At the r2SCAN level, oxygen vacancy in TiN(001)/m-HfO₂(010)/TiN(001) stack with oxygen content raised by 3.7 atoms per nm² (within the monoclinic HfO₂ layer, d = 4.3 Å from the electrode's outermost plane, interface 2, 4 Hf neighbours, 9.4×10¹³ cm^-2) (remark: one site in one model; includes a wider rearrangement of the stack; only its sign was checked against measurements) shows a shift of the electron barrier (positive if the effective work function rises) of -0.22 eV.